Computed values

r²SCAN run on PdScSi (P-6m2) (remark: doubtful) finished: electron-phonon resistivity at 300 K = 35.4 uOhm cm